DFT (PBEsol) predicts that the band of the antisymmetric deformation of CH3 bonded to Hf (2 modes per cell) at the reacting site after the step O-H* + HfCp2Me2 → O-Hf(C5H5)2Me* + CH4 on hydroxylated (101) face of α-cristobalite SiO2 with 4.9 OH nm⁻² present as single silanols (simulation cell of 1.6 nm²) (remark: not checked against measurements; the product may have lower forms; rough, from few k-points) has an in-plane infrared intensity Ix + Iy per cell of 0.9 km/mol.